{"formula": "EuCr2As2", "sg": "I4/mmm", "xc": "r2SCAN", "ε′(633 nm)": 3.2, "imaginary part of the dielectric function at 633 nm": 9.7}
{"formula": "orthorhombic PdRhTe3", "sg": "Cmc21", "xc": "r2SCAN", "ε′(633 nm)": 3.9, "imaginary part of the dielectric function at 633 nm": 18}
{"formula": "SrPd6Sn4", "sg": "P-6m2", "xc": "r2SCAN", "ε′(633 nm)": -2.6, "imaginary part of the dielectric function at 633 nm": 14}
{"formula": "tetragonal Ca4Pd", "sg": "I41/amd", "xc": "r2SCAN", "ε′(633 nm)": -8.5, "imaginary part of the dielectric function at 633 nm": 4.7}
{"formula": "orthorhombic ZnGa4Al5", "sg": "Pmmm", "xc": "r2SCAN", "ε′(633 nm)": -64, "imaginary part of the dielectric function at 633 nm": 23}
{"formula": "Ca6Pt5Au", "sg": "Immm", "xc": "r2SCAN", "ε′(633 nm)": -17, "imaginary part of the dielectric function at 633 nm": 15}
{"formula": "tetragonal Mg2Ag9In", "sg": "P4/mmm", "xc": "r2SCAN", "ε′(633 nm)": -15, "imaginary part of the dielectric function at 633 nm": 3.9}
{"formula": "FeNi", "sg": "C2/m", "xc": "r2SCAN", "ε′(633 nm)": -7.9, "imaginary part of the dielectric function at 633 nm": 23}